DFT results

When a sheet of GeBi2Te4 [R3m] (1 layer) is calculated with DFT-LDA (remark: doubtful), the ionization energy is 4.81 eV.